Computed values

Sc₂Ga₅RhO₁₂ (No. 2) by r2SCAN => modulus of rigidity (G) 73 GPa, E-modulus 193 GPa
Cs3Na2Ti8O18 (Pm) by r2SCAN => enthalpy of formation -2.99 eV per atom
potassium metazirconate (No. 62) by r2SCAN => energy gain upon hole self-trapping 0.71 eV, hole polaron level above the VBM 2.18 eV, O-centered hole polaron level depth 2.18 eV
Ca4Ta2O9 (P-3c1), (0001) surface by r2SCAN => ionization energy 3.97 eV
CuZr2S4 (Fd-3m), (100) surface by r2SCAN (remark: on the second side of (100), nearest to S and Zr) => r2SCAN activation energy for H₂ dissociation from the gas phase 1.07 eV, dissociation barrier of adsorbed H₂ (r2SCAN) 1.22 eV, r²SCAN transition state energy for dissociative chemisorption of H₂ 1.07 eV, r2SCAN dissociative adsorption energy of H₂ (adjacent fragments) 0.95 eV
Fe₂GaV₃O₁₂ (No. 2) by r2SCAN+U => density ρ 3.78 g/cm3, E_hull (compound itself excluded from the hull) 3 meV per atom
LaRu2Si (Cmcm) by vdW-DF-cx => net magnetization 0.00 Bohr magnetons per atom
CsGaS₂-mC16 (No. 15), (110) slab by r2SCAN => surface energy 0.13 J/m²
LiInN (No. 194) by HSE06 => computed E_g 1.62 eV
KCu₂Si₂ (No. 139), (105) slab by r2SCAN => surface energy 0.49 J/m²
Sc₄Ge₂AsSe (No. 166), no spin by r2SCAN => computed E_g 0.00 eV
Cu3Ti-type Cu₃Sn, (021) slab by r2SCAN+rVV10 => surface energy 1.20 J/m²
Sc₂Ta₃N₇ (No. 12) by r2SCAN => net magnetization 0.00 Bohr magnetons per atom
Cs₂TeF₄ (No. 123) by r2SCAN+rVV10 => enthalpy of formation -2.45 eV per atom
Hf₇AsO₁₆ (No. 1) by r2SCAN => bulk elastic modulus 186 GPa
Ni2MnGa (I4/mmm) by r2SCAN => average volume per atom 12.0 Å³/atom